Task: estimate the r²SCAN result for Sr2Mn2OSe2F2 (I4/mmm, #139).
Answer: heat of formation -2.59 eV atom⁻¹

Q: What does r²SCAN give for Cd2SiO4 (I4/mmm, #139)?
A: The calculated density is 7.21 g/cm^3, the energy above the convex hull of competing phases is 255 meV per atom and the cohesive energy (E_coh) is 4.41 eV atom⁻¹.

Q: What does the Wannier-Mott model (on r²SCAN's masses and permittivity) give for ordered Ga0.75Al0.25N (P63mc, #186) (remark: by the Wannier-Mott model)?
A: The calculated exciton binding energy Eb accounted for in the optical band gap is 0.08 eV.

Task: estimate the HSE result for ordered Ba0.5Sr1.5TiTcO6 (P4/mmm, #123).
Answer: calculated lowest direct bandgap 2.58 eV

Task: estimate the PBEsol+DMFT at 600 K with a fixed double counting result for FePdSb4 (P2/m) (double counting: fixed, kelvin: 600).
Answer: minimum of the magnetic-ion character at the VBM and at the CBM (DMFT, 0 if gapless or if the gap is set by a wide band) 0.00 %

Task: estimate the r²SCAN result for KCu2Cl4F (P-1) (remark: the magnetic order is undecided).
Answer: largest atomic magnetic moment 0.86 μB, net magnetization 0.00 T, magnitude of the spin polarisation P at the Fermi energy 0.00 % and energy change from FM to the most stable non-FM ordering -3 meV per magnetic atom

Task: estimate the r²SCAN result for BaAu2NbS4 (P-1, #2).
Answer: heat of formation -1.04 eV atom⁻¹

Q: What does r²SCAN+rVV10 give for Ni9Cu3Ge10Si2 (Pm)?
A: The bulk modulus B0 is 136 GPa.

Task: estimate the r²SCAN result for La2Mg3N4 (P-3m1, #164).
Answer: magnetic moment 0.00 μB per atom

Q: What does r²SCAN give for BiNiO2F (Cc)?
A: The largest atomic magnetic moment is 1.59 μB, the net magnetization is 0.00 T and the energy change from FM to the most stable non-FM ordering is -82 meV per magnetic atom.

Task: estimate the r²SCAN result for NaCuMn2Se3 (Cmcm, #63).
Answer: heat of formation -0.85 eV atom⁻¹

Q: What does HSE give for Ba4Mn2Ti2O11 (P42/mmc, #131)?
A: The calculated lowest direct bandgap is 1.95 eV.

Task: estimate the r²SCAN result for Ca2GaNbN4 (I-4).
Answer: calculated density 4.23 g/cm^3, energy above the convex hull of competing phases 119 meV per atom and cohesive energy (E_coh) 5.18 eV atom⁻¹

Task: estimate the r²SCAN result for Li2Co2Rh2Ga5 (Pmmn, #59).
Answer: shear modulus 51 GPa and elastic modulus 135 GPa

Task: estimate the r²SCAN result for Mn4GeSe2 (I4/mmm).
Answer: shear modulus 17 GPa and elastic modulus 40 GPa

Q: What does r²SCAN give for MgB13H11(001) (C2/m, #12)?
A: The E_surf is 0.52 J/m2.

Q: What does r²SCAN+U give for Ni2HfO4 (P21/c)?
A: The calculated density is 7.93 g/cm^3 and the energy above the convex hull of competing phases is 48 meV per atom.

Task: estimate the r²SCAN result for SrV4N4 (I4/m, #87).
Answer: calculated density 5.78 g/cm^3, energy above the convex hull of competing phases 81 meV per atom, cohesive energy (E_coh) 5.59 eV atom⁻¹ and Fermi-level density of states 0.62 per eV per atom

Task: estimate the a learned potential, on a structure that the potential relaxed and DFT didn't result for Li5AsO (Ama2, #40).
Answer: V_MLIP (MLIP-relaxed geometry, not DFT-relaxed) 12.21 A^3/atom, ΔEf with both energy and relaxation from an ML potential instead of DFT -1.329 eV atom⁻¹ and machine-learned force field energy above the hull of competing phases (MLFF-optimised geometry, not optimised by DFT) 40 meV per atom

Q: What does r²SCAN+rVV10 give for Au2(O2)F6 (P-1, #2)?
A: The heat of formation is -0.94 eV atom⁻¹.

Q: What does r²SCAN+rVV10 give for Bi2CoTe5 (C2)?
A: The volume is 31.2 A^3/atom.

Task: estimate the r²SCAN+U result for MgNiZrO4 (P2, #3).
Answer: volume 10.8 A^3/atom

Task: estimate the r²SCAN result for Sr2CoPd2Si(001) (C2/m, #12).
Answer: E_vac − EF 2.04 eV

Q: What does r²SCAN give for CaTh2Sc (P21/m, #11)?
A: The volume is 33.5 A^3/atom.

Task: estimate the a test of r²SCAN+U's magnetic order (no splitting calculated) result for TiTcO4 (P21212) (remark: not an altermagnet).
Answer: mean AM spin splitting at the HSE06 level 0.000 eV

Task: estimate the r²SCAN result for Y2Fe8Os3Be6 (R-3m).
Answer: heat of formation -0.07 eV atom⁻¹

Task: estimate the r²SCAN result for Co4NiIr5 (R3m).
Answer: calculated bandgap energy 0.00 eV

Q: What does r²SCAN give for Cs2ReF6 (P-3m1, #164)?
A: The calculated density is 5.51 g/cm^3, the energy above the convex hull of competing phases is -70 meV per atom and the cohesive energy (E_coh) is 4.37 eV atom⁻¹.

Task: estimate the r²SCAN result for La3ScGe3 (Cc, #9).
Answer: calculated density 6.06 g/cm^3, energy above the convex hull of competing phases 65 meV per atom, cohesive energy (E_coh) 4.83 eV atom⁻¹ and Fermi-level density of states 0.47 per eV per atom

Task: estimate the r²SCAN result for Sc2ZrTaN5 (Pbam, #55).
Answer: magnetic moment 0.00 μB per atom

Q: What does r²SCAN give for Ca3Ag4Au3 (Pnma, #62)?
A: The volume is 21.9 A^3/atom.

Q: What does r²SCAN give for Mo3MnC2(11-1) (Pc, #7)?
A: The E_surf is 2.44 J/m2.